Simulation summary

initially clean TiN(100) surface with Cl added to a coverage of 8.4 × 10¹⁴ cm⁻², recoil ejection of TiCl from the surface, recoil: 10.87 eV to whole TiCl, direction: outward normal, Ti-N bonds to surface: 5, depth of group's Ti below highest atom: 2.21 Å, cell: 0.71 nm², temperature: 0 K, one trajectory | r2SCAN molecular dynamics | magnetisation integrated within the TiCl group's atomic spheres at t = 224.99 fs: 2.06 μB